Calculated properties

1. underdense amorphous InGaZnO$_4$ of density 5.53 g/cm³, O atom (bonded to 1 In, 1 Ga and 2 Zn; 2.87 Å from the defect) at interstitial H (charge -1; as a hydroxyl; nearest metals Zn at 2.3 Å, Zn at 2.4 Å, Ga at 3.0 Å, In at 3.0 Å and Zn at 3.0 Å): r2SCAN (remark: not checked against measurements; a learned potential made the glass; metals trap two of the electrons, and in HSE06 such forms are almost never as stable as charge +1; includes a lasting rearrangement of the glass; without the cell's charged background, about 0.2 eV higher per unit of positive charge; with the core hole its sign may differ) initial-state contribution to the O 1s binding energy shift from the average over O atoms in the defect-free film 0.35 eV, initial-state chemical shift of the O 1s XPS binding energy from the same atom's defect-free value -0.40 eV
2. a-Ga-Zn-O (cation ratio Ga:Zn = 1:5), O atom (bonded to 1 Ga and 2 Zn; 2.75 Å from the defect) at interstitial H (charge -1; as a hydroxyl; nearest metals Zn at 2.4 Å, Zn at 2.4 Å, Zn at 2.6 Å, Zn at 2.6 Å and Zn at 3.3 Å): r2SCAN (remark: not checked against measurements; a learned potential made the glass; it may ionize in a larger cell; metals trap two of the electrons, and in HSE06 such forms are almost never as stable as charge +1; includes a lasting rearrangement of the glass; without the cell's charged background, about 0.2 eV higher per unit of positive charge; with the core hole its sign may differ) initial-state contribution to the O 1s binding energy shift from the average over O atoms in the defect-free film -0.42 eV, initial-state chemical shift of the O 1s XPS binding energy from the same atom's defect-free value -0.38 eV
3. a-Ga-Zn-O (cation ratio Ga:Zn = 1:2), O atom (bonded to 2 Ga and 2 Zn; 3.69 Å from the defect) at an O vacancy holding two H (charge +2; as one H on metal and a hydroxyl; the missing O was bonded to 1 Ga and 3 Zn; nearest metals Ga at 1.9 Å, Zn at 1.9 Å, Zn at 2.1 Å, Zn at 2.8 Å and Zn at 3.3 Å): r2SCAN (remark: not checked against measurements; a learned potential made the glass; without the cell's charged background, about 0.2 eV higher per unit of positive charge; with the core hole its sign may differ) initial-state contribution to the O 1s binding energy shift from the average over O atoms in the defect-free film 0.03 eV, initial-state chemical shift of the O 1s XPS binding energy from the same atom's defect-free value 0.01 eV
4. non-crystalline Ga$_2$O$_3$, O atom (bonded to 3 Ga; 2.54 Å from the defect) at interstitial H (charge +1; as a hydroxyl; nearest metals Ga at 2.4 Å, Ga at 2.5 Å, Ga at 2.6 Å, Ga at 2.6 Å and Ga at 2.7 Å): r2SCAN (remark: not checked against measurements; a learned potential made the glass; without the cell's charged background, about 0.2 eV higher per unit of positive charge; with the core hole its sign may differ) initial-state contribution to the O 1s binding energy shift from the average over O atoms in the defect-free film 0.00 eV, initial-state chemical shift of the O 1s XPS binding energy from the same atom's defect-free value 0.07 eV
5. In-Ga-Zn oxide (amorphous, 2:1:3 metal atomic ratio), O atom (bonded to 2 In and 2 Zn; 3.32 Å from the defect) at interstitial H (charge +1; as a hydroxyl; nearest metals In at 2.3 Å, Zn at 2.5 Å, In at 2.6 Å, Zn at 3.0 Å and In at 3.1 Å): r2SCAN (remark: not checked against measurements; a learned potential made the glass; without the cell's charged background, about 0.2 eV higher per unit of positive charge; with the core hole its sign may differ) initial-state contribution to the O 1s binding energy shift from the average over O atoms in the defect-free film 0.21 eV, initial-state chemical shift of the O 1s XPS binding energy from the same atom's defect-free value -0.01 eV
6. In-Ga-Zn oxide (amorphous, 4:2:3 metal atomic ratio), O atom (bonded to 3 In and 1 Zn; 2.92 Å from the defect) at interstitial H (charge -1; as a hydroxyl; nearest metals In at 2.3 Å, In at 2.5 Å, Zn at 2.5 Å, In at 2.6 Å and In at 2.8 Å): r2SCAN (remark: not checked against measurements; a learned potential made the glass; metals trap two of the electrons, and in HSE06 such forms are almost never as stable as charge +1; without the cell's charged background, about 0.2 eV higher per unit of positive charge; with the core hole its sign may differ) initial-state contribution to the O 1s binding energy shift from the average over O atoms in the defect-free film -0.14 eV, initial-state chemical shift of the O 1s XPS binding energy from the same atom's defect-free value -0.08 eV
7. a-In-Ga-O (cation ratio In:Ga = 1:1), O atom (neighbours Ga at 1.80 Å (which has 4 O), In at 2.14 Å (6 O), In at 2.22 Å (6 O)), defect-free, quenched sample 4: r2SCAN (remark: not checked against measurements; a learned potential made the glass) initial-state contribution to the O 1s binding energy shift from the average over O atoms in the defect-free film -0.63 eV
8. amorphous In-Ga-Zn oxide (In:Ga:Zn = 5:1:3), O atom (bonded to 3 In; 2.97 Å from the defect) at an O vacancy holding two H (charge 0; as two H on metals; the missing O was bonded to 3 In and 1 Zn; nearest metals In at 2.0 Å, In at 2.5 Å, Zn at 2.5 Å, In at 2.7 Å and In at 2.8 Å): r2SCAN (remark: not checked against measurements; a learned potential made the glass; includes a lasting rearrangement of the glass; with the core hole its sign may differ) initial-state contribution to the O 1s binding energy shift from the average over O atoms in the defect-free film -0.89 eV, initial-state chemical shift of the O 1s XPS binding energy from the same atom's defect-free value -0.04 eV